Calculations on the reaction Ru(C6H6)(chd)* → Ru(cyclo[CH2CHCHCHCHCH])(C6H6)* + H* on Ru(0001) precovered with 7.5 CO per nm² (1.59 nm² cell, chd: 1,3-cyclohexadiene) with harmonic transition-state theory on r²SCAN+rVV10//rev-vdW-DF2 (remark: the same calculation in rev-vdW-DF2 missed its lab check on clean surfaces' barriers; may be too fast, as any rise to the separated fragments isn't counted) yield a log10(k_f/s⁻¹) at 200 °C of 2.0, a log10(k_f/s⁻¹) at 300 °C of 4.0 and a log10(k_f/s⁻¹) at 400 °C of 5.4.
With harmonic transition-state theory on RPBE//rev-vdW-DF2, we obtain for the reaction MoO2F2* → MoO2F* + F* on Mo(110) precovered with 10.7 CO per nm² (1.12 nm² cell) (remark: the barrier may be too high, as the path starts above the reactants' lowest state; the layer rearranges into a higher form than its reference, and a lower one may exist; may be too fast, as any rise to the separated fragments isn't counted; the reactant is unbound in this method, so this means little) a log10(k_f/s⁻¹) at 200 °C of -2.4, a log10(k_f/s⁻¹) at 300 °C of 0.2 and a log10(k_f/s⁻¹) at 400 °C of 2.0.
Calculations on the reaction Al(CH3)* + H* → Al* + CH4* on Rh(100) with harmonic transition-state theory on r²SCAN+rVV10//rev-vdW-DF2 (remark: the same calculation in rev-vdW-DF2 missed its lab check on barriers) yield a log10(k_f/s⁻¹) at 200 °C, per site at unit coverages of -3.1, a log10(k_f/s⁻¹) at 300 °C, per site at unit coverages of -0.4, a log10(k_f/s⁻¹) at 400 °C, per site at unit coverages of 1.6 and a log10(k_rev/s⁻¹) at 300 °C, per site at unit coverages of 3.0.
With harmonic transition-state theory on RPBE//rev-vdW-DF2, we obtain for the reaction H2* → 2 H* on Al-terminated θ-CuAl2(001) precovered with 21.9 H per nm² (1.46 nm² cell) (remark: a stray imaginary mode, so a lower structure may lie near; the surface itself rearranges; the layer rearranges into a higher form than its reference, and a lower one may exist) a log10(k_f/s⁻¹) at 200 °C of -7.6, a log10(k_f/s⁻¹) at 300 °C of -4.8 and a log10(k_f/s⁻¹) at 400 °C of -2.8.
With harmonic transition-state theory on optB88-vdW//rev-vdW-DF2, we obtain for the reaction CH2CF2* → CHCF2* + H* on Ir(100) (remark: the same calculation in rev-vdW-DF2 missed its lab check on barriers) a log10(k_f/s⁻¹) at 200 °C of 8.7, a log10(k_f/s⁻¹) at 300 °C of 9.4, a log10(k_f/s⁻¹) at 400 °C of 9.9, a log10(k_rev/s⁻¹) at 300 °C, per site at unit coverages of 7.4 and a reactive sticking coefficient at 300 °C (log10) of 0.0.
With harmonic transition-state theory on rev-vdW-DF2, we obtain for CH₃CH(CH₃)NCH(ads) → CH₃C(CH₃)NCH(ads) + H(ads) on Al-terminated NiAl(100) (remark: this method missed its lab check on barriers) a log10(k_f/s⁻¹) at 200 °C of 3.3, a log10(k_f/s⁻¹) at 300 °C of 5.0, a log10(k_f/s⁻¹) at 400 °C of 6.2 and a log10(k_rev/s⁻¹) at 300 °C, per site at unit coverages of 7.7.
With harmonic transition-state theory on rev-vdW-DF2, we obtain for cyclo[C(CH₃)(NCH₃)N(CH₃)Si]* → SiN(C(CH₃)(NCH₃))(CH₃)* on Ni(111) (remark: this method missed its lab check on barriers; a bond is so stretched that an adsorbate may be little more than its pieces; the saddle has no imaginary mode on a rigid slab) a log10(k_f/s⁻¹) at 200 °C of 12.2, a log10(k_f/s⁻¹) at 300 °C of 12.2 and a log10(k_f/s⁻¹) at 400 °C of 12.2.
Calculations on the reaction CoCp(CO)2* → Co(CO)2* + (Cp)* on Si-terminated CoSi2(111) precovered with 8.1 Cl per nm² (A = 1.49 nm²) with harmonic transition-state theory on RPBE//rev-vdW-DF2 (remark: the surface itself rearranges; a lower path may have been missed; only an estimate, as no saddle converged; may be too fast, as any rise to the separated fragments isn't counted; DFT didn't follow the whole path; the reactant is unbound in this method, so this means little) yield a log10(k_f/s⁻¹) at 200 °C of -12.0, a log10(k_f/s⁻¹) at 300 °C of -7.5 and a log10(k_f/s⁻¹) at 400 °C of -4.4.
Calculations on the reaction Ni(iPr-dad)2* → Ni(CH3CH(CH3)NCHCHNC(CH3)CH3)(iPr-dad)* + H* on Ni/Si-terminated NiSi(111) precovered with 3.9 Cl per nm² (1.54 nm² cell, iPr-dad: 1,4-diisopropyl-1,4-diazabutadiene) with harmonic transition-state theory on rev-vdW-DF2 (remark: this method missed its lab check on clean surfaces' barriers; includes a transfer of charge that depends on the cell, and is probably overstated; the layer rearranges into a higher form than its reference, and a lower one may exist; the search may have missed a lower arrangement of the layer; may be too fast, as any rise to the separated fragments isn't counted) yield a log10(k_f/s⁻¹) at 200 °C of 6.8, a log10(k_f/s⁻¹) at 300 °C of 7.6 and a log10(k_f/s⁻¹) at 400 °C of 8.2.
With harmonic transition-state theory on optB88-vdW//rev-vdW-DF2, we obtain for the reaction SiCl2OCH(CH3)2* → CH3CH(CH3)O* + SiCl2* on Si/Ti-terminated C54-TiSi2(131) (axes a < b < c) (remark: the same calculation in rev-vdW-DF2 missed its lab check on barriers; the saddle has no imaginary mode on a rigid slab; the barrier may be too low, as DFT didn't follow the whole path) a log10(k_f/s⁻¹) at 200 °C of 7.2, a log10(k_f/s⁻¹) at 300 °C of 8.2, a log10(k_f/s⁻¹) at 400 °C of 8.9 and a log10(k_rev/s⁻¹) at 300 °C, per site at unit coverages of 2.8.
Calculations on hydrogen transfer to the surface (H₂O* → OH* + H*) on Si-terminated NiSi₂(111) with an initial Si adatom density of 15.6 nm⁻² (A = 1.15 nm²) with harmonic transition-state theory on r²SCAN+rVV10//rev-vdW-DF2 (remark: the same calculation in rev-vdW-DF2 missed its lab check on clean surfaces' barriers; the surface itself rearranges) yield a log10(k_f/s⁻¹) at 200 °C of 7.9, a log10(k_f/s⁻¹) at 300 °C of 8.4, a log10(k_f/s⁻¹) at 400 °C of 8.7 and a reactive sticking coefficient at 300 °C (log10) of -4.2.